Computed values

Crystal; Case; Theory; Remark; Result
amorphous In-Ga mixed oxide with a molar In-to-Ga ratio of 3:1; "In atom (with a share of the trapped electrons; neighbours O at 2.12, 2.14, 2.17, 2.23 and 2.24 Å; nearest metal In at 2.95 Å; 2.17 Å from the defect) at an O vacancy with one H 2.6 Å away (charge -1; as H on metal; the missing O was bonded to 3 In; the metals nearest to the vacant site are In at 1.6 Å, In at 2.2 Å, In at 2.5 Å, In at 2.8 Å and Ga at 3.0 Å)"; LAK on r²SCAN geometries; "such values missed their lab check, which had only other elements; a learned potential made the glass; it may ionize in a larger cell; metals trap two of the electrons, and in HSE06 such forms are almost never as stable as charge +1"; "¹¹⁵In nuclear quadrupole coupling constant (C_Q) -77 MHz; EFG asymmetry parameter η 0.65"
amorphous indium gallium zinc oxide with an atomic ratio of In:Ga:Zn = 3:1:1; "In atom (bonded to 5 O; 3.69 Å from the defect) at an O vacancy with one H 3.9 Å away (charge -1; as H on metal; the missing O was bonded to 2 In and 1 Zn; the metals nearest to the vacant site are Ga at 1.1 Å, Zn at 1.8 Å, Zn at 2.0 Å, In at 3.3 Å and Zn at 3.4 Å)"; LAK on r²SCAN geometries; "such values missed their lab check, which had only other elements; a learned potential made the glass; it may ionize in a larger cell; metals trap two of the electrons, and in HSE06 such forms are almost never as stable as charge +1"; ¹¹⁵In nuclear quadrupole coupling constant (C_Q) -283 MHz
amorphous In-Zn mixed oxide with a molar In-to-Zn ratio of 5:1; "In atom (bonded to 5 O; to 6 O without the defect; 2.71 Å from the defect) at an O vacancy with one H 3.7 Å away (charge -1; as H on metal; the missing O was bonded to 3 In; the metals nearest to the vacant site are In at 1.9 Å, In at 2.0 Å, In at 2.4 Å, In at 2.7 Å and Zn at 4.0 Å)"; LAK on r²SCAN geometries; "such values missed their lab check, which had only other elements; a learned potential made the glass; the structure isn't a minimum in HSE06; it may ionize in a larger cell; metals trap two of the electrons, and in HSE06 such forms are almost never as stable as charge +1"; ¹¹⁵In nuclear quadrupole coupling constant (C_Q) 230 MHz
amorphous In-Ga mixed oxide with a molar In-to-Ga ratio of 2:1; "In atom (bonded to 5 O; 3.42 Å from the defect) at interstitial H (charge -1; as H on metal; nearest metals Ga at 1.6 Å, In at 2.5 Å, In at 2.8 Å, In at 3.0 Å and Ga at 3.2 Å)"; DFT-r2SCAN; "such values missed their lab check, which had only other elements; a learned potential made the glass; usually not the lowest form at this charge"; "¹¹⁵In nuclear quadrupole coupling constant (C_Q) -126 MHz; EFG asymmetry parameter η 0.85"
amorphous indium gallium zinc oxide with an atomic ratio of In:Ga:Zn = 3:2:1; In atom (bonded to 6 O at 2.13 to 2.52 Å), pristine, quenched model 5; LAK on r²SCAN geometries; "such values missed their lab check, which had only other elements; a learned potential made the glass"; ¹¹⁵In nuclear quadrupole coupling constant (C_Q) -81 MHz
amorphous In-Ga-Zn oxide (In:Ga:Zn = 4:1:1); "In atom (bonded to 6 O; 2.87 Å from the defect) at interstitial H (charge +1; as a hydroxyl; nearest metals In at 2.7 Å, Zn at 2.7 Å, Zn at 2.8 Å, In at 2.8 Å and In at 2.9 Å)"; DFT-r2SCAN; "such values missed their lab check, which had only other elements; a learned potential made the glass"; "¹¹⁵In nuclear quadrupole coupling constant (C_Q) 264 MHz; EFG asymmetry parameter η 0.54"
amorphous In-Zn oxide (In:Zn = 2:1); "In atom (bonded to 6 O; to 5 O without the defect; 2.92 Å from the defect) at interstitial H (charge +1; as a hydroxyl; nearest metals Zn at 2.3 Å, Zn at 2.4 Å, In at 2.7 Å, Zn at 2.9 Å and In at 2.9 Å)"; LAK on r²SCAN geometries; "such values missed their lab check, which had only other elements; a learned potential made the glass"; ¹¹⁵In nuclear quadrupole coupling constant (C_Q) -167 MHz